{"formula": "rock-salt SnTe", "sg": "Fm-3m", "case": "(001) surface, 6.3 Å film", "xc": "DFT-HSE06", "electron affinity [eV]": 3.23, "lab value": "SnTe (Fm-3m): electron affinity = 4.2 eV (8e+20 carriers per cm³, from Al-Al2O3-SnTe junction, tunnelling)"}
{"formula": "Sn3NiO4", "case": "2D sheet", "xc": "DFT-PBE", "remark": "doubtful", "electron affinity [eV]": 4.39}
{"formula": "Mg3HgS3Se", "sg": "P3m1", "case": "(11-20)-oriented surface, 6.2 Å thick film", "xc": "DFT-PBE", "electron affinity [eV]": 3.78}
{"formula": "tetradymite-type Bi2Te2Se", "sg": "R-3m", "case": "sheet, 1 layer", "xc": "r2SCAN+D3(BJ)", "electron affinity [eV]": 4.47}
{"formula": "CeSrO3", "sg": "P3m1", "case": "(11-20)-oriented surface, 5.7 Å thick film", "xc": "DFT-HSE06", "electron affinity [eV]": 1.41}
{"formula": "BiSb3SeTe5", "sg": "Cm", "case": "2D sheet, thickness of 2 layers", "xc": "PBE+D3(BJ)", "electron affinity [eV]": 4.40}
{"formula": "WMoSe2Te2", "case": "sheet", "xc": "DFT-r2SCAN", "remark": "doubtful", "electron affinity [eV]": 4.25}
{"formula": "HfSSe", "case": "2D sheet", "xc": "DFT-PBE", "electron affinity [eV]": 4.97}